{"formula": "clean distorted cubic-phase TaN(100)", "case": "reaction HfCpCl3 → C5H4Cl3Hf* + H* (by C-H scission, on the surface's metal atoms; HfCpCl3 = trichloro(cyclopentadienyl)hafnium), supercell area of 1.54 nm²", "xc": "RPBE//r2SCAN+rVV10", "remark": "r2SCAN+rVV10 missed its lab check on barriers; a structure isn't fully relaxed; its electronic state is in doubt; the ideal slab's distortion is peculiar to this cell", "transition-state energy relative to the separated reactants [eV]": 0.39}
{"formula": "bare TiN(100)", "case": "reaction C2H5S* → C2H5* + S* at a full inhibitor layer of diethyl sulfide (bound by Et2S → C2H5S* + C2H5*; 2.2 per nm²), 1.78 nm² cell", "xc": "optB88-vdW//r2SCAN+rVV10", "remark": "r2SCAN+rVV10 missed its lab check on layers' densities and losses; the reference surface relaxed to a lower form", "activation barrier [eV]": 1.60}
{"formula": "amorphous HfO2 with 6.7 OH/nm²", "case": "HfCl4 adsorbed on a full inhibitor layer of butyl(dimethylamino)dimethylsilane (bound by SiMe2(nBu)(NMe2) + H* → SiC6H15* + C2H7N; 2.5 per nm²), supercell area of 1.19 nm²", "xc": "transition-state theory on HSE06-D3(BJ)//r2SCAN+rVV10", "remark": "not checked against measurements; one patch of a glass that a learned potential made; with estimated vibrations", "Arrhenius activation energy for molecular desorption (250 °C) [eV]": 0.52, "common logarithm of k_des in s⁻¹ for the molecularly adsorbed species leaving intact at 150 °C": 10.2, "common logarithm of k_des in s⁻¹ for the molecularly adsorbed species leaving intact at 250 °C": 11.5, "common logarithm of k_des in s⁻¹ for the molecularly adsorbed species leaving intact at 350 °C": 12.2}
{"formula": "bare Ru(0001)", "case": "bis(cyclopentadienyl)nickel adsorbed on a full inhibitor layer of aniline (bound by aniline → C6H6N* + ½ H2; 1.9 per nm²), less one molecule per cell,, 1.57 nm² cell", "xc": "r2SCAN+rVV10", "d_min(C_molecule–Ru_surface) [Å]": 2.18, "d_min(Ni_molecule–Ru_surface) [Å]": 2.37, "precursor Ni height above the top non-hydrogen atom of the undisturbed layer [Å]": -0.3, "sum of the Bader net atomic charges over the adsorbed molecule [e]": -0.84}
{"formula": "amorphous Al2O3 with 7.2 × 10¹⁴ F atoms/cm²", "case": "HfCl4 adsorbed on a full inhibitor layer of aniline (bound by aniline → aniline*; 0.9 per nm²), supercell area of 1.11 nm²", "xc": "transition-state theory on ωB97M-V//r2SCAN+rVV10", "remark": "not checked against measurements; one patch of a glass that a learned potential made; the slab has a lower form; with estimated vibrations", "Arrhenius activation energy for molecular desorption (250 °C) [eV]": 1.48, "common logarithm of k_des in s⁻¹ for the molecularly adsorbed species leaving intact at 150 °C": 0.5, "common logarithm of k_des in s⁻¹ for the molecularly adsorbed species leaving intact at 250 °C": 3.9, "common logarithm of k_des in s⁻¹ for the molecularly adsorbed species leaving intact at 350 °C": 6.1}
{"formula": "bare W(110) surface", "case": "reaction HfCp(NMe2)3 → C11H22HfN3* + H* (by C-H scission; HfCp(NMe2)3 = (cyclopentadienyl)tris(dimethylamido)hafnium) at a full inhibitor layer of aniline (bound by aniline → C6H6N* + ½ H2; 2.7 per nm²), 1.48 nm² supercell, gas pressure 10 Pa", "xc": "transition-state theory on rev-vdW-DF2//r2SCAN+rVV10", "remark": "not checked against measurements; with estimated vibrations", "Arrhenius activation energy referenced to the adsorbed state at 250 °C [eV]": 1.10, "common logarithm of the forward reaction rate coefficient (per second, from the adsorbed state) at 250 °C": -2.3, "log10 of the reactive sticking probability at 250 °C": -14.6}
{"formula": "hydrogen-passivated Si0.5Ge0.5(100)-(2×1) surface with a single H on every dimer atom", "case": "MoO2Cl2 adsorbed, 1.22 nm² supercell, gas pressure 10 Pa", "xc": "transition-state theory on HSE06-D3(BJ)//r2SCAN+rVV10", "remark": "not checked against measurements; one random arrangement of the alloy", "log10 of the equilibrium fractional coverage by the intact molecule at 250 °C, ignoring reactions": -7.0}
{"formula": "a-Si3N4 surface bearing 4.3 NH2 groups and 4.3 NH groups per nm²", "case": "reaction [C6H5O]* + Ru(EtCp)2 → EtCp* + [C6H5O]Ru(EtCp) (Ru(EtCp)2 = bis(ethylcyclopentadienyl)ruthenium) at a full inhibitor layer of phenol (bound by phenol → C6H5O* + H*; 1.7 per nm²), less one molecule per cell,, 1.16 nm² supercell, gas pressure 10 Pa", "xc": "transition-state theory on optB88-vdW//r2SCAN+rVV10", "remark": "not checked against measurements; from a constrained structure, not a true saddle; its edge-sharing tetrahedra may be unusually reactive; one patch of a glass that a learned potential made; the slab has a lower form; with estimated vibrations", "common logarithm of the forward reaction rate coefficient (per second, from the adsorbed state) at 250 °C": -37.8}
{"formula": "bare Cu(111) surface", "case": "HfCl4 adsorbed on a full inhibitor layer of benzoic acid (bound by PhCOOH → C7H5O2* + ½ H2; 5.4 per nm²), supercell area of 1.48 nm²", "xc": "r2SCAN+rVV10", "remark": "not checked against measurements", "molecular adsorption energy (negative if bound) [eV]": -0.39}
{"formula": "a-SiO2/O-Co(C5H5)* with 4.1 OH nm⁻², formed via O-H* + CoCp2 → O-Co(C5H5)* + CpH", "case": "reaction Co(C5H5)* + H2 → CoH* + CpH, 1.45 nm² supercell, gas pressure 10 Pa", "xc": "transition-state theory on rev-vdW-DF2//r2SCAN+rVV10", "remark": "not checked against measurements; one patch of a glass that a learned potential made; the precursor's own reaction is doubtful; the slab has a lower form", "Arrhenius activation energy for product desorption into the gas phase at 250 °C [eV]": 2.32, "lg(k_des/s⁻¹) for gaseous product desorption, T = 250 °C": -3.8}
{"formula": "clean Ru(10-10) vs. a-Si3N4, σ(NH2) = 4.3 nm⁻², σ(NH) = 4.3 nm⁻²", "case": "initial uptake of MoF6 with no inhibitor, precursor supplied at 10 Pa", "xc": "transition-state theory on rev-vdW-DF2//r2SCAN+rVV10 (no better than guessing on published processes)", "remark": "this method missed its lab check on sticking probabilities; first steps on ideal surfaces, not a film's selectivity; one patch of a glass that a learned potential made; the slab has a lower form; this approach missed its lab check on selectivity; uptake on Ru(10-10) may be too high", "log10 of the uptake rate ratio of Ru(10-10) to Si3N4 at 250 °C": 2.2, "log10 of the uptake rate ratio of Ru(10-10) to Si3N4 at 400 °C": 2.9, "log10 of the uptake rate ratio of Ru(10-10) to Si3N4 at 550 °C": 3.3}
{"formula": "clean WC(0001) (W-terminated)", "case": "reaction [C6H5N]H* + Hf(NMe2)4 → [C6H5N]Hf(NMe2)3* + HNMe2 (Hf(NMe2)4 = tetrakis(dimethylamido)hafnium) at a full inhibitor layer of aniline (bound by aniline → C6H6N* + ½ H2; 3.4 per nm²), 0.88 nm² supercell, gas pressure 10 Pa", "xc": "transition-state theory on r2SCAN+rVV10", "remark": "not checked against measurements; the layer has a lower form; with estimated vibrations", "common logarithm of the rate coefficient for the reverse process (per second) at 250 °C": 3.7, "Arrhenius activation energy for product desorption into the gas phase at 250 °C [eV]": 0.82, "log10 of the pre-exponential factor for product desorption in s⁻¹ at 250 °C": 18.4, "lg(k_des/s⁻¹) for gaseous product desorption, T = 250 °C": 10.6, "log10 of the reactive sticking probability at 250 °C": -5.0}
{"formula": "native oxide of Co metal (wurtzite CoO(0001) model, 5.7 bridging OH groups per nm²)", "case": "reaction RuCpEt(CO)2 → C9H9O2Ru* + H* (by C-H scission; RuCpEt(CO)2 = dicarbonyl(cyclopentadienyl)(ethyl)ruthenium), supercell area of 1.40 nm²", "xc": "r2SCAN+rVV10", "H–O separation at the saddle point for the bond that forms [Å]": 1.33, "C–Co separation at the saddle point for the bond that forms [Å]": 2.40, "d_TS(C–H) of the bond cleaved in the reaction [Å]": 1.32, "lower bound on ν_imag of the transition state [cm⁻¹]": 1082}
{"formula": "hydroxylated hexagonal La2O3(0001), with 10.0 OH per nm²", "case": "tricarbonyl(trimethylenemethane)ruthenium adsorbed on a full inhibitor layer of butanethiol (bound by BuSH + OH* → C4H9S* + H2O; 5.8 per nm²), less one molecule per cell,, 1.20 nm² cell", "xc": "ωB97M-V//r2SCAN+rVV10", "remark": "not checked against measurements; the slab has a lower form; the surface has many forms, and lower ones may exist", "molecular adsorption energy (negative if bound) [eV]": -0.69}
{"formula": "bare Co(0001) surface", "case": "reaction CoCp2 → Co(C5H5)* + C5H5* (CoCp2 = bis(cyclopentadienyl)cobalt) at a full inhibitor layer of butanethiol (bound by BuSH → C4H9S* + ½ H2; 6.1 per nm²), less one molecule per cell,, 1.47 nm² supercell, gas pressure 10 Pa", "xc": "transition-state theory on r2SCAN+rVV10", "remark": "not checked against measurements; a surface atom is drawn up, over an unknown barrier; from a constrained structure, not a true saddle; the final products' energy is unknown; the inhibitors move aside, over an unknown barrier; with estimated vibrations", "lg(r_net / s⁻¹) per site, competing pathways excluded, T = 150 °C": -43.8, "lg(r_net / s⁻¹) per site, competing pathways excluded, T = 250 °C": -35.7, "lg(r_net / s⁻¹) per site, competing pathways excluded, T = 350 °C": -30.1}
{"formula": "amorphous MoO3 with 4.1 OH per nm² (a model of molybdenum's native oxide), carrying the product of O-H* + MoO2(acac)2 → O-MoO2(acac)* + Hacac", "case": "reaction MoO2(acac)* + H2 → MoHO(OH)(acac)*, supercell area of 1.46 nm²", "xc": "HSE06-D3(BJ)//r2SCAN+rVV10", "remark": "not checked against measurements; one patch of a glass that a learned potential made; the precursor's own reaction is doubtful", "transition-state energy relative to the separated reactants [eV]": 1.60, "reaction energy from the separated reactants to the adsorbed products [eV]": 0.47}
{"formula": "Cl-terminated Si(100)-(2×1), one Cl per surface dimer atom", "case": "(1-ethyl-1,4-cyclohexadiene)(ethylbenzene)ruthenium adsorbed, supercell area of 1.18 nm²", "xc": "rev-vdW-DF2//r2SCAN+rVV10", "remark": "not checked against measurements; an electron probably moves on adsorption; crowded by its periodic images", "molecular adsorption energy (negative if bound) [eV]": -0.68}
{"formula": "amorphous WO3 with 4.1 OH per nm² (a model of tungsten's native oxide), carrying the product of O-H* + Ru(cymene)(chd) → O-Ru(chd)(cymene·H)*", "case": "H2 adsorbed, 1.46 nm² cell", "xc": "transition-state theory on rev-vdW-DF2//r2SCAN+rVV10", "remark": "not checked against measurements; one patch of a glass that a learned potential made", "common logarithm of k_des in s⁻¹ for the molecularly adsorbed species leaving intact at 150 °C": 12.2, "common logarithm of k_des in s⁻¹ for the molecularly adsorbed species leaving intact at 250 °C": 12.2, "common logarithm of k_des in s⁻¹ for the molecularly adsorbed species leaving intact at 350 °C": 12.2, "common logarithm of k_des in s⁻¹ for the molecularly adsorbed species leaving intact at 450 °C": 12.1}
{"formula": "amorphous InGaZnO4 with 6.9 OH/nm²", "case": "reaction Ru(tmm)(CO)3 → Ru(tmm)(CO)2* + CO (Ru(tmm)(CO)3 = tricarbonyl(trimethylenemethane)ruthenium) at a full inhibitor layer of aniline (bound by aniline + OH* → C6H6N* + H2O; 4.3 per nm²), less one molecule per cell,, 1.16 nm² supercell, gas pressure 10 Pa", "xc": "transition-state theory on optB88-vdW//r2SCAN+rVV10", "remark": "not checked against measurements; a higher saddle may lie on the way; one patch of a glass that a learned potential made; the slab has a lower form; with estimated vibrations", "lg(r_net / s⁻¹) per site, competing pathways excluded, T = 150 °C": -26.1, "lg(r_net / s⁻¹) per site, competing pathways excluded, T = 250 °C": -21.2, "lg(r_net / s⁻¹) per site, competing pathways excluded, T = 350 °C": -17.9}
{"formula": "bare Pt(111) surface", "case": "reaction Ru(dmpd)2 → C14H21Ru* + H* (by C-H scission; Ru(dmpd)2 = bis(2,4-dimethylpentadienyl)ruthenium), 1.07 nm² supercell, gas pressure 10 Pa", "xc": "transition-state theory on rev-vdW-DF2//r2SCAN+rVV10", "remark": "this method missed its lab check on sticking probabilities; a higher saddle may lie on the way; its electronic state is in doubt", "common logarithm of the rate coefficient for the reverse process (per second) at 250 °C": 6.8, "log10 of the reactive sticking probability at 250 °C": 0.0}
{"formula": "bare Rh(111) surface", "case": "HfCl4 adsorbed on a full inhibitor layer of butanethiol (bound by BuSH → C4H9S* + ½ H2; 7.0 per nm²), less one molecule per cell,, supercell area of 0.99 nm²", "xc": "transition-state theory on optB88-vdW//r2SCAN+rVV10", "remark": "not checked against measurements; its electronic state is in doubt; r2SCAN+rVV10's magnetism here may be an artefact; the reference layer relaxed to a lower form; with estimated vibrations", "common logarithm of k_des in s⁻¹ for the molecularly adsorbed species leaving intact at 150 °C": 11.6, "common logarithm of k_des in s⁻¹ for the molecularly adsorbed species leaving intact at 250 °C": 12.6}
{"formula": "bare TiSi2 (C54) (001)", "case": "reaction Hf(NMe2)4 → C8H23HfN4* + H* (by C-H scission; Hf(NMe2)4 = tetrakis(dimethylamido)hafnium) at a full inhibitor layer of bis(dimethylamino)dimethylsilane (bound by SiMe2(NMe2)2 → SiC4H12N* + C2H6N*; 1.3 per nm²), 1.57 nm² supercell, gas pressure 10 Pa", "xc": "transition-state theory on r2SCAN+rVV10", "remark": "not checked against measurements; a product has no bond to the surface, and might desorb; the slab has a lower form; with estimated vibrations", "common logarithm of the rate coefficient for the reverse process (per second) at 250 °C": 12.0}
{"formula": "bare Ir(111) surface", "case": "reaction HfCl4 → HfCl3* + Cl* at a full inhibitor layer of aniline (bound by aniline → aniline*; 1.3 per nm²), supercell area of 1.59 nm²", "xc": "rev-vdW-DF2//r2SCAN+rVV10", "remark": "not checked against measurements", "transition-state energy relative to the separated reactants [eV]": -2.02, "ΔE‡ (from the adsorbed state) [eV]": 0.42, "change in transition-state energy on inhibition, inhibited minus uninhibited, most favourable site on each surface [eV]": -0.71, "reaction energy from the separated reactants to the adsorbed products [eV]": -2.45}